Calculated properties

Compound	Space group	Case	Theory	Remark	Result
CaWSe2O2	I41	-	PBEsol	-	highest Gamma-point phonon wavenumber of the calculated cell 847.2 cm-1
TaNi₆Sb	Cmmm	in the unit cell of Ni₆BiSb	LDA	-	density of states N(E) averaged over approximately EF ± 0.2 eV 0.594 states/eV per atom
Mn₇Co	Fm-3m	-	PBEsol	doubtful	magnetic moment per atom 0.08 μB/atom
Zn₂Hg₄S₃Se₃	P3m1	-	PBEsol	without LO-TO splitting	highest optical phonon frequency at Γ 313 cm-1